Calculated properties

| Crystal | Space group | System | Method | Remark | Result |
|---|---|---|---|---|---|
| Co7NiSi8 | R3, #146 | +1.5% (0001) biaxial strain | PBEsol | - | calculated bandgap energy 0.0 eV |
| HfNbCr2Mo4 | P4/mmm, #123 | +1% uniaxial deformation along [001] | r2SCAN | - | E_strained − E_unstrained 1.337 meV atom⁻¹; stress along the uniaxial loading direction (positive for tension) 2.929 GPa |
| MnPtTe2 | P-3m1 | +1.5% uniaxial strain along [11-20] | MACE-MPA-0 (machine-learned potential) | - | V/N 23 Å³ per atom |
| ordered Cd0.5Zn0.5O | R3m, #160 | +1% uniaxial deformation along [0001] | PBE | without LO-TO splitting | highest phonon wavenumber at q = 0 (without LO–TO splitting) 510 cm⁻¹ |
| Co2NiCu2 | Imm2 | - | MACE-MPA-0 (machine-learned potential) | - | frequency of the lowest Γ-point optical mode (negative values denote imaginary frequencies) 105.9 cm⁻¹ |
| Nb4AlC3 | P63/mmc | -2.25% biaxial strain in the (11-20) plane | r2SCAN | - | electronic density of states near the Fermi level (within about 0.4 eV) 0.284 states/eV per atom; E_strained − E_unstrained 19.69 meV atom⁻¹; average in-plane stress (σxx + σyy)/2 (tensile > 0) -10.91 GPa |
| Mg3CuO4 | Pm-3m, #221 | +1% (001) biaxial strain, out-of-plane dimension fixed | optB88-vdW | - | electronic density of states near the Fermi level (within about 0.2 eV) 0.172 states/eV per atom |
| Ta4C5 | I4/m, #87 | -1% (001) biaxial strain | PBE | - | a 6.980 Å; unit-cell edge length c 4.412 Å; crystal density 12.11 g/cm³; average nearest-neighbour interatomic distance 2.148 Å; smallest first-neighbour distance of carbon 2.144 Å; maximum first-shell bond length around carbon 2.246 Å |
| ordered In0.75Al0.25P | P-43m, #215 | +2.4% (001) biaxial strain | PBE | - | V/N 26 Å³ per atom |
| VNbO4 | Cmmm | - | LDA | doubtful: it includes the strain energy of another functional's geometry | formation enthalpy -2.9 eV atom⁻¹ |
| MoCr2Si6 | C222, #21 | - | HSE03 | - | calculated Eg (direct) 1.140 eV |
| MnZnO2 | P3m1 | spins alternating (10-10) planes | PBEsol | - | magnetic moment per atom 0.0 μ_B/atom |